{"compound": "Al₂Ga₂Yb", "space_group": "I4/mmm", "system": "neutral Al(Yb), 25-atom supercell, referenced to the pure elements", "method": "HSE06", "remark": "doubtful: it includes the strain energy of another functional's geometry", "defect formation enthalpy ΔHf [eV]": 2.77}
{"compound": "Sn₂Cu₃Ni₃", "space_group": "Pmmm", "system": "neutral V(Ni) (next to 6 Cu, 2 Ni and 4 Sn), 32-atom supercell, referenced to the pure elements", "method": "PET-OMat-S (machine-learned potential)", "defect formation enthalpy ΔHf [eV]": 0.55}
{"compound": "CaMg5Se6", "space_group": "C2/m", "system": "neutral Se vacancy (site 1 of 2), 36-atom cell, from the pure elements", "method": "PBEsol", "defect formation enthalpy ΔHf [eV]": 4.01}
{"compound": "Ir₂CaSrSi₂", "space_group": "P4mm", "system": "neutral V(Ca), 24-atom supercell, referenced to the pure elements", "method": "PBEsol", "defect formation enthalpy ΔHf [eV]": 2.25}